{"compound": "In-Ga-Zn oxide (amorphous, 2:3:1 metal atomic ratio)", "system": "O atom (of a hydroxyl; neighbours In at 2.29 Å (which has 6 O), In at 2.38 Å (5 O), In at 2.41 Å (6 O); H at 0.983 Å; 0.98 Å from the defect) at interstitial H (charge -1; as a hydroxyl; nearest metals Ga at 2.3 Å, In at 2.8 Å, In at 2.8 Å, In at 2.9 Å and Ga at 2.9 Å)", "method": "LAK on r2SCAN geometries", "remark": "such values missed their lab check; a learned potential made the glass; metals trap two of the electrons, and in HSE06 such forms are almost never as stable as charge +1; includes a lasting rearrangement of the glass", "C_Q (e²qQ/h) of ¹⁷O [MHz]": -5.76, "electric-field-gradient (EFG) asymmetry η": 0.39}
{"compound": "amorphous In-Zn mixed oxide with a molar In-to-Zn ratio of 2:1", "system": "O atom (bonded to 4 In; 3.79 Å from the defect) at interstitial H (charge +1; as a hydroxyl; nearest metals In at 2.6 Å, In at 2.6 Å, In at 2.6 Å, In at 2.7 Å and Zn at 2.8 Å)", "method": "r2SCAN meta-GGA", "remark": "such values missed their lab check; a learned potential made the glass; includes a lasting rearrangement of the glass", "C_Q (e²qQ/h) of ¹⁷O [MHz]": -3.12, "electric-field-gradient (EFG) asymmetry η": 0.17}
{"compound": "amorphous In-Ga mixed oxide with a molar In-to-Ga ratio of 1:2", "system": "O atom (bonded to 1 In and 2 Ga; to 2 In and 2 Ga without the defect; 2.47 Å from the defect) at interstitial H (charge -1; as a hydroxyl; nearest metals Ga at 2.3 Å, Ga at 2.5 Å, Ga at 2.5 Å, Ga at 2.6 Å and In at 3.0 Å)", "method": "LAK on r2SCAN geometries", "remark": "such values missed their lab check; a learned potential made the glass; metals trap two of the electrons, and in HSE06 such forms are almost never as stable as charge +1; includes a lasting rearrangement of the glass", "C_Q (e²qQ/h) of ¹⁷O [MHz]": 3.86}
{"compound": "amorphous In-Ga mixed oxide with a molar In-to-Ga ratio of 1:1", "system": "O atom (bonded to 2 In and 1 Ga; 2.05 Å from the defect) at an O vacancy (charge +2; the missing O was bonded to 2 In and 2 Ga; nearest metals Ga at 2.0 Å, Ga at 2.1 Å, In at 2.4 Å, In at 2.5 Å and Ga at 3.2 Å)", "method": "LAK on r2SCAN geometries", "remark": "such values missed their lab check; a learned potential made the glass", "C_Q (e²qQ/h) of ¹⁷O [MHz]": 5.88}
{"compound": "In-Ga-Zn oxide (amorphous, 4:1:1 metal atomic ratio)", "system": "O atom (bonded to 3 In; 3.14 Å from the defect) at interstitial H (charge -1; as a hydroxyl; nearest metals Zn at 2.3 Å, In at 2.6 Å, In at 2.6 Å, Zn at 2.9 Å and In at 3.0 Å)", "method": "HSE06 on r2SCAN geometries", "remark": "such values missed their lab check; a learned potential made the glass; it may ionize in a larger cell; metals trap two of the electrons, and in HSE06 such forms are almost never as stable as charge +1", "C_Q (e²qQ/h) of ¹⁷O [MHz]": 4.68}
{"compound": "In-Ga-Zn oxide (amorphous, 2:1:2 metal atomic ratio)", "system": "O atom (bonded to 1 In, 1 Ga and 1 Zn at 1.93 to 2.10 Å), defect-free, melt-quenched sample 7", "method": "HSE06 on r2SCAN geometries", "remark": "such values missed their lab check; a learned potential made the glass", "C_Q (e²qQ/h) of ¹⁷O [MHz]": 3.24}
{"compound": "In-Ga-Zn oxide (amorphous, 3:1:1 metal atomic ratio)", "system": "O atom (bonded to 3 In; 3.35 Å from the defect) at interstitial H (charge -1; as H on metal; nearest metals In at 1.9 Å, In at 2.0 Å, Zn at 2.7 Å, Ga at 2.9 Å and In at 3.4 Å)", "method": "r2SCAN meta-GGA", "remark": "such values missed their lab check; a learned potential made the glass; usually not the lowest form at this charge", "C_Q (e²qQ/h) of ¹⁷O [MHz]": 3.99, "electric-field-gradient (EFG) asymmetry η": 0.55}
{"compound": "amorphous In-Ga-Zn oxide (In:Ga:Zn = 1:2:1)", "system": "O atom (bonded to 3 Ga; 3.69 Å from the defect) at interstitial H (charge -1; as a hydroxyl; nearest metals In at 2.6 Å, In at 2.6 Å, Ga at 2.7 Å, Ga at 2.8 Å and Ga at 3.0 Å)", "method": "LAK on r2SCAN geometries", "remark": "such values missed their lab check; a learned potential made the glass; metals trap two of the electrons, and in HSE06 such forms are almost never as stable as charge +1; includes a lasting rearrangement of the glass", "C_Q (e²qQ/h) of ¹⁷O [MHz]": 4.79}
{"compound": "amorphous In-Ga oxide (In:Ga = 1:5)", "system": "O atom (bonded to 1 In and 2 Ga; 3.95 Å from the defect) at an O vacancy (charge +2; the missing O was bonded to 1 In and 2 Ga; nearest metals Ga at 2.4 Å, Ga at 2.6 Å, In at 2.6 Å, In at 3.0 Å and Ga at 3.1 Å)", "method": "r2SCAN meta-GGA", "remark": "such values missed their lab check; a learned potential made the glass; includes a lasting rearrangement of the glass", "C_Q (e²qQ/h) of ¹⁷O [MHz]": 1.80, "electric-field-gradient (EFG) asymmetry η": 0.71}
{"compound": "In-Ga-Zn oxide (amorphous, 5:1:6 metal atomic ratio)", "system": "O atom (bonded to 3 In and 1 Zn at 2.02 to 2.32 Å), defect-free, melt-quenched sample 7", "method": "HSE06 on r2SCAN geometries", "remark": "such values missed their lab check; a learned potential made the glass", "C_Q (e²qQ/h) of ¹⁷O [MHz]": 3.28}
{"compound": "In-Ga-Zn oxide (amorphous, 1:1:2 metal atomic ratio)", "system": "O atom (bonded to 1 Ga and 2 Zn; 3.43 Å from the defect) at an O vacancy with one H 4.3 Å away (charge -1; as H on metal; the missing O was bonded to 2 In and 2 Zn; the metals nearest to the vacant site are In at 1.7 Å, Zn at 1.9 Å, Zn at 2.0 Å, Zn at 2.6 Å and Zn at 3.3 Å)", "method": "HSE06 on r2SCAN geometries", "remark": "such values missed their lab check; a learned potential made the glass; it may ionize in a larger cell; metals trap two of the electrons, and in HSE06 such forms are almost never as stable as charge +1; includes a lasting rearrangement of the glass", "C_Q (e²qQ/h) of ¹⁷O [MHz]": 4.31}
{"compound": "amorphous Ga-Zn mixed oxide with a molar Ga-to-Zn ratio of 1:1", "system": "O atom (bonded to 3 Ga; 2.49 Å from the defect) at an O vacancy holding two H (charge 0; as two H on metals; the missing O was bonded to 2 Ga and 1 Zn; nearest metals Ga at 1.7 Å, Ga at 2.0 Å, Zn at 2.4 Å, Zn at 3.0 Å and Zn at 3.3 Å)", "method": "r2SCAN meta-GGA", "remark": "such values missed their lab check; a learned potential made the glass", "C_Q (e²qQ/h) of ¹⁷O [MHz]": 6.12, "electric-field-gradient (EFG) asymmetry η": 0.20}
{"compound": "In-Ga-Zn oxide (amorphous, 10:1:1 metal atomic ratio)", "system": "O atom (bonded to 4 In; 2.77 Å from the defect) at an O vacancy with one H 2.7 Å away (charge -1; as H on metal; the missing O was bonded to 3 In; the metals nearest to the vacant site are Ga at 1.6 Å, In at 2.1 Å, In at 2.1 Å, In at 2.2 Å and In at 3.9 Å)", "method": "HSE06 on r2SCAN geometries", "remark": "such values missed their lab check; a learned potential made the glass; it may ionize in a larger cell; metals trap two of the electrons, and in HSE06 such forms are almost never as stable as charge +1", "C_Q (e²qQ/h) of ¹⁷O [MHz]": 1.99}
{"compound": "amorphous In-Ga mixed oxide with a molar In-to-Ga ratio of 2:1", "system": "O atom (bonded to 3 In and 1 Ga; 2.92 Å from the defect) at interstitial H (charge -1; as H on metal; nearest metals In at 1.8 Å, Ga at 2.5 Å, Ga at 2.8 Å, Ga at 2.9 Å and Ga at 3.0 Å)", "method": "HSE06 on r2SCAN geometries", "remark": "such values missed their lab check; a learned potential made the glass; usually not the lowest form at this charge; includes a lasting rearrangement of the glass", "C_Q (e²qQ/h) of ¹⁷O [MHz]": -2.22}
{"compound": "amorphous In-Zn mixed oxide with a molar In-to-Zn ratio of 1:5", "system": "O atom (bonded to 4 Zn at 1.92 to 2.04 Å) (the lower in coupling of 2 such), defect-free, melt-quenched sample 3", "method": "r2SCAN meta-GGA", "remark": "such values missed their lab check; a learned potential made the glass", "C_Q (e²qQ/h) of ¹⁷O [MHz]": -2.16, "electric-field-gradient (EFG) asymmetry η": 0.27}
{"compound": "amorphous Ga-Zn mixed oxide with a molar Ga-to-Zn ratio of 1:2", "system": "O atom (bonded to 2 Ga and 1 Zn at 1.82 to 2.00 Å), defect-free, melt-quenched sample 5", "method": "r2SCAN meta-GGA", "remark": "such values missed their lab check; a learned potential made the glass", "C_Q (e²qQ/h) of ¹⁷O [MHz]": 5.46, "electric-field-gradient (EFG) asymmetry η": 0.38}
{"compound": "In-Ga-Zn oxide (amorphous, 3:2:1 metal atomic ratio)", "system": "O atom (bonded to 3 In and 1 Zn; 3.35 Å from the defect) at interstitial H (charge +1; as a hydroxyl; nearest metals In at 2.3 Å, In at 2.5 Å, In at 2.6 Å, Zn at 2.7 Å and In at 2.8 Å)", "method": "HSE06 on r2SCAN geometries", "remark": "such values missed their lab check; a learned potential made the glass; the sign means little, as η is near 1", "C_Q (e²qQ/h) of ¹⁷O [MHz]": 2.81}
{"compound": "In-Ga-Zn oxide (amorphous, 1:3:6 metal atomic ratio)", "system": "O atom (bonded to 2 Ga and 1 Zn; 1.85 Å from the defect) at interstitial H (charge +1; as a hydroxyl; nearest metals Zn at 2.4 Å, Zn at 2.4 Å, Zn at 2.5 Å, In at 2.8 Å and Ga at 2.8 Å)", "method": "HSE06 on r2SCAN geometries", "remark": "such values missed their lab check; a learned potential made the glass; includes a lasting rearrangement of the glass", "C_Q (e²qQ/h) of ¹⁷O [MHz]": 3.91}
{"compound": "amorphous InGaZnO4", "system": "O atom (bonded to 1 In and 2 Ga; 3.89 Å from the defect) at an O vacancy holding one H (charge -1; as H on metal; the missing O was bonded to 1 In, 2 Ga and 1 Zn; nearest metals Ga at 1.5 Å, Zn at 1.7 Å, In at 2.4 Å, Ga at 2.5 Å and Ga at 2.9 Å)", "method": "HSE06 on r2SCAN geometries", "remark": "such values missed their lab check; a learned potential made the glass; it may ionize in a larger cell; metals trap two of the electrons, and in HSE06 such forms are almost never as stable as charge +1", "C_Q (e²qQ/h) of ¹⁷O [MHz]": 5.90}
{"compound": "amorphous Ga-Zn mixed oxide with a molar Ga-to-Zn ratio of 5:1", "system": "O atom (bonded to 3 Ga at 1.83 to 2.05 Å), defect-free, melt-quenched sample 3", "method": "r2SCAN meta-GGA", "remark": "such values missed their lab check; a learned potential made the glass", "C_Q (e²qQ/h) of ¹⁷O [MHz]": 4.52, "electric-field-gradient (EFG) asymmetry η": 0.73}
{"compound": "amorphous In-Ga mixed oxide with a molar In-to-Ga ratio of 3:1", "system": "O atom (bonded to 4 In; 3.38 Å from the defect) at interstitial H (charge +1; as a hydroxyl; nearest metals Ga at 2.5 Å, In at 2.5 Å, In at 2.6 Å, In at 2.6 Å and In at 3.1 Å)", "method": "r2SCAN meta-GGA", "remark": "such values missed their lab check; a learned potential made the glass", "C_Q (e²qQ/h) of ¹⁷O [MHz]": 2.55, "electric-field-gradient (EFG) asymmetry η": 0.55}
{"compound": "amorphous In-Zn mixed oxide with a molar In-to-Zn ratio of 1:2", "system": "O atom (bonded to 2 In and 2 Zn; 3.01 Å from the defect) at an O vacancy holding two H (charge 0; as two H on metals; the missing O was bonded to 2 In and 2 Zn; nearest metals In at 2.1 Å, Zn at 2.2 Å, Zn at 2.4 Å, In at 2.8 Å and Zn at 3.0 Å)", "method": "HSE06 on r2SCAN geometries", "remark": "such values missed their lab check; a learned potential made the glass; includes a lasting rearrangement of the glass", "C_Q (e²qQ/h) of ¹⁷O [MHz]": 1.14}
{"compound": "amorphous In-Ga-Zn oxide (In:Ga:Zn = 1:4:1)", "system": "O atom (bonded to 2 Ga and 1 Zn; 2.91 Å from the defect) at an O vacancy (charge +2; the missing O was bonded to 3 Ga; nearest metals Ga at 2.3 Å, Ga at 2.3 Å, Ga at 2.9 Å, Zn at 3.0 Å and Ga at 3.0 Å)", "method": "HSE06 on r2SCAN geometries", "remark": "such values missed their lab check; a learned potential made the glass; includes a lasting rearrangement of the glass", "C_Q (e²qQ/h) of ¹⁷O [MHz]": 5.56}
{"compound": "In-Ga-Zn oxide (amorphous, 1:1:4 metal atomic ratio)", "system": "O atom (bonded to 2 In and 2 Zn; 2.98 Å from the defect) at an O vacancy holding two H (charge +2; as one H on metal and a hydroxyl; the missing O was bonded to 2 In and 2 Zn; nearest metals In at 1.9 Å, Zn at 2.1 Å, Zn at 2.2 Å, Ga at 3.1 Å and In at 3.2 Å)", "method": "LAK on r2SCAN geometries", "remark": "such values missed their lab check; a learned potential made the glass", "C_Q (e²qQ/h) of ¹⁷O [MHz]": -3.51}